DFT results

Crystal, Space group, Case, Theory, Remark, E_form [eV]
tetragonal SrAu4As2, P42/mnm, "Au_As^0 defect, relative to the pure elements, supercell of 28 atoms", r2SCAN+D3(BJ)-ATM, -, 0.1
tetragonal Sr2Zn3Ga4Ge, P-4m2, "O_i^0 defect, relative to the pure elements, supercell of 30 atoms", GGA-PBEsol, -, -2.6
hexagonal SrPd2Al, P63/mmc, "Pd_Al^0 defect, relative to the pure elements, supercell of 32 atoms", OFR2, doubtful: it includes the strain energy of another functional's geometry, 1.1
La5Ge2Te, Fmmm, "neutral Ge vacancy, 32-atom cell, from the pure elements", GGA-PBEsol, -, 2.6
tetragonal MgLaSn, P4/nmm, "V_La^0 defect, relative to the pure elements, supercell of 24 atoms", HSE, doubtful: it includes the strain energy of another functional's geometry, 2.4
monoclinic B6P3AsSb2, Cm, "P_B^0 defect (next to 4 P), relative to the pure elements, supercell of 36 atoms", rev-vdW-DF2, doubtful: it includes the strain energy of another functional's geometry, 2.6
Sc6RuCo, I4/mmm, "neutral Co vacancy, 32-atom cell, from the pure elements", vdW-DF2, doubtful: it includes the strain energy of another functional's geometry, 1.0
Ca3Mg2Al, P2/m, "neutral Mg-on-Al antisite, 48-atom cell, from the pure elements", rev-vdW-DF2, doubtful: it includes the strain energy of another functional's geometry, 0.2
rhombohedral HgZn2S2Se, R3m, "V_S^0 defect (next to 1 Hg and 3 Zn), relative to the pure elements, supercell of 24 atoms", GGA-PBEsol, -, 2.1
TiFeCoGa, F-43m, "neutral Co vacancy, 32-atom cell, from the pure elements", r²SCAN, -, 2.1
monoclinic NbW3S3Se5, Pm, "V_S^0 defect (site 3 of 3), relative to the pure elements, supercell of 24 atoms", optB88-vdW, doubtful: it includes the strain energy of another functional's geometry, 3.7
ZrCr6Ge6, P6/mmm, "neutral Ge vacancy (site 1 of 3), 39-atom cell, from the pure elements", GGA-PBEsol, -, 2.8